Simulation summary

The band of the Hf-Cl stretch of Cl bonded to Hf and Ru (2 modes per cell) at the reacting site after the step HfCl4 → HfCl3* + Cl* on bare Ru(0001) surface (1.0 nm² cell) was studied in r²SCAN+rVV10 (remark: not checked against measurements; the product may have lower forms), where its surface-normal component of the infrared intensity per cell equals 2.0 km/mol.